Simulation summary

amorphous-phase In₂O₃, O atom (bonded to 4 In; to 3 In without the defect; 2.65 Å from the defect) at interstitial H (charge -1; as a hydroxyl; nearest metals In at 2.6 Å, In at 2.7 Å, In at 2.7 Å, In at 2.9 Å and In at 3.5 Å) by r2SCAN (remark: such values missed their lab check; a learned potential made the glass; it may ionize in a larger cell; metals trap two of the electrons, and in HSE06 such forms are almost never as stable as charge +1; includes a lasting rearrangement of the glass) => ¹⁷O NMR quadrupolar coupling parameter C_Q -2.17 MHz, asymmetry ηQ of the quadrupole coupling tensor 0.42
amorphous Ga-Zn-O with Ga:Zn = 1:5, O atom (bonded to 2 Ga and 1 Zn; to 1 Ga and 2 Zn without the defect; 3.87 Å from the defect) at interstitial H (charge -1; as a hydroxyl; nearest metals Zn at 2.4 Å, Zn at 2.6 Å, Zn at 2.7 Å, Zn at 2.7 Å and Zn at 2.7 Å) by r2SCAN (remark: such values missed their lab check; a learned potential made the glass; metals trap two of the electrons, and in HSE06 such forms are almost never as stable as charge +1; includes a lasting rearrangement of the glass) => ¹⁷O NMR quadrupolar coupling parameter C_Q 4.89 MHz, asymmetry ηQ of the quadrupole coupling tensor 0.42
amorphous In-Ga-O with In:Ga = 1:5, O atom (bonded to 1 In and 2 Ga at 1.79 to 2.34 Å), undefected host, quenched structure no. 8 by r²SCAN with semicore states (remark: such values missed their lab check; a learned potential made the glass) => ¹⁷O NMR quadrupolar coupling parameter C_Q 5.33 MHz
amorphous-phase Ga₂O₃, O atom (bonded to 3 Ga; 2.48 Å from the defect) at an O vacancy holding one H (charge -1; as H on metal; the missing O was bonded to 3 Ga; nearest metals Ga at 1.9 Å, Ga at 2.0 Å, Ga at 2.2 Å, Ga at 3.0 Å and Ga at 3.2 Å) by HSE06 on r²SCAN geometries (remark: such values missed their lab check; a learned potential made the glass; metals trap two of the electrons) => ¹⁷O NMR quadrupolar coupling parameter C_Q 5.20 MHz
a-InGaZnO (In:Ga:Zn = 3:2:1), O atom (bonded to 2 In and 1 Ga; 2.67 Å from the defect) at an O vacancy with two H 2.1 and 4.1 Å away (charge +2; as one H on metal and a hydroxyl; the missing O was bonded to 1 In and 2 Ga; the metals nearest to the vacant site are Ga at 2.4 Å, In at 2.5 Å, Ga at 2.6 Å, In at 3.2 Å and In at 3.3 Å) by r2SCAN (remark: such values missed their lab check; a learned potential made the glass) => ¹⁷O NMR quadrupolar coupling parameter C_Q 5.68 MHz, asymmetry ηQ of the quadrupole coupling tensor 0.57
a-InGaZnO (In:Ga:Zn = 1:3:6), O atom (bonded to 1 Ga and 3 Zn; 3.28 Å from the defect) at an O vacancy holding one H (charge -1; as H on metal; the missing O was bonded to 2 Ga and 2 Zn; nearest metals Zn at 1.8 Å, Zn at 2.2 Å, Ga at 2.7 Å, Ga at 3.1 Å and Ga at 3.4 Å) by r2SCAN (remark: such values missed their lab check; a learned potential made the glass; it may ionize in a larger cell; metals trap two of the electrons, and in HSE06 such forms are almost never as stable as charge +1) => ¹⁷O NMR quadrupolar coupling parameter C_Q 3.45 MHz, asymmetry ηQ of the quadrupole coupling tensor 0.70
a-InGaZnO₄ (cooling rate 3 K/ps), O atom (bonded to 2 In, 1 Ga and 1 Zn; 3.35 Å from the defect) at an O vacancy holding one H (charge -1; as H on metal; the missing O was bonded to 1 In, 1 Ga and 2 Zn; nearest metals Zn at 1.3 Å, Ga at 1.9 Å, Zn at 1.9 Å, In at 2.6 Å and Ga at 3.2 Å) by HSE06 on r²SCAN geometries (remark: such values missed their lab check; a learned potential made the glass; it may ionize in a larger cell; metals trap two of the electrons, and in HSE06 such forms are almost never as stable as charge +1) => ¹⁷O NMR quadrupolar coupling parameter C_Q 5.47 MHz
amorphous In-Zn-O with In:Zn = 1:3, O atom (bonded to 1 In and 3 Zn; 3.04 Å from the defect) at an O vacancy with one H 3.0 Å away (charge -1; as H on metal; the missing O was bonded to 1 In and 3 Zn; the metals nearest to the vacant site are Zn at 1.4 Å, Zn at 1.5 Å, In at 2.1 Å, Zn at 2.5 Å and Zn at 3.2 Å) by r2SCAN (remark: such values missed their lab check; a learned potential made the glass; it may ionize in a larger cell; metals trap two of the electrons, and in HSE06 such forms are almost never as stable as charge +1) => ¹⁷O NMR quadrupolar coupling parameter C_Q 4.28 MHz, asymmetry ηQ of the quadrupole coupling tensor 0.72